Computed values

Q: What does r2SCAN+rVV10 give for rhombohedral Y2InS [R-3m]?
A: The number of electrons in occupied 4d states per Y atom is 2.1, the E_F-referenced center of mass of the occupied Y 4d partial DOS is -2.73 eV, the number of electrons in occupied 5s states per In atom is 1.2, the E_F-referenced center of mass of the occupied In 5s partial DOS is -5.34 eV, the number of electrons in occupied 5p states per In atom is 2.2 and the E_F-referenced center of mass of the occupied In 5p partial DOS is -1.65 eV.

Q: What does r2SCAN give for orthorhombic Na2WO2F4 [Pbcn]?
A: The number of electrons in occupied 5d states per W atom is 3.0, the DOS-weighted average of E − E_VBM over occupied W 5d states is -3.84 eV, the number of electrons in occupied 2p states per O atom is 4.7, the DOS-weighted average of E − E_VBM over occupied O 2p states is -1.55 eV, the number of electrons in occupied 2p states per F atom is 5.6 and the DOS-weighted average of E − E_VBM over occupied F 2p states is -2.91 eV.

Task: estimate the r2SCAN result for orthorhombic Mn5Ru6Ge [Cmmm].
Answer: number of electrons in occupied 4p states per Ge atom 2.9 and E_F-referenced center of mass of the occupied Ge 4p partial DOS -4.36 eV

Q: What does r2SCAN give for orthorhombic MgSc2S4 [Pnma]?
A: The number of electrons in occupied 3d states per Sc atom is 1.5, the number of electrons in occupied 3p states per S atom is 5.0 and the DOS-weighted average of E − E_VBM over occupied S 3p states is -2.09 eV.